Computed values

## orthorhombic Fe3Os2RuTa3Zn3 (space group Imm2, No. 44)
GGA-PBEsol results
average distance from Os to its 8 nearest neighbors: 2.612 Å